DFT results

hexagonal gallium(III) nitride, (Fe_Ga–As_N) defect complex, charge -1, spin 2, about C1 symmetry, nucleus: Ga with 4 N at 1.90 to 1.96 Å, 3.27 Å from the atom with the most spin / HSE06 / ⁶⁹Ga quadrupole coupling constant: -16.9 MHz / quadrupole asymmetry parameter: 0.29 / atomic spin population (Voronoi partitioning): 0.005 electrons / s contribution to the site's PAW-sphere spin magnetisation: 0.002 electrons / PAW-sphere p spin population of the atom: 0.002 electrons / d-projected spin magnetization within the atom's PAW sphere: 0.002 electrons